| compound | case | functional | remark | harmonic wavenumber [cm-1] |
|---|---|---|---|---|
| Q³ α-cristobalite SiO2(101) surface (4.9 SiOH nm⁻²) | band of the torsion of OH bonded to Si (one mode per cell) at the reacting site before the step Si-O-H* + HfCl4 → Si-O-HfCl3* + HCl (earlier: SiCl4 binds at O-H and loses Cl as HCl, then H2O replaces the grafted group's Cl with OH, releasing HCl (three times)), lateral cell size 1.6 nm² | PBEsol | such values missed their lab check in r2SCAN+rVV10; less sure, as it couples to atoms that were held | 611 |